1. Cu12Al3Ge (Im-3m): WC (remark: doubtful: it includes the strain energy of another functional's geometry) energy relative to the composition-weighted average of Cu3Ge and Cu3Al in their Pm-3m forms 1.233 meV/atom